formula; system; functional; net spin on all the Cd atoms [electrons]; net spin on all the Ga atoms [electrons]; net spin on all the N atoms [electrons]
GaN (gallium(III) nitride); Cd_{Ga}–Cd_{Ga}, charge -1, spin 1/2, about Cs symmetry; HSE06; 0.06; -0.02; 0.96